DFT results

V<sub>2</sub>Ti<sub>4</sub>C<sub>3</sub>N<sub>3</sub> (P3m1); PBEsol; mean atomic volume: 10 Å³ per atom